1. SrLaFeTiSiN3 (P4/nmm): r²SCAN shear modulus G 61 GPa, E-modulus 158 GPa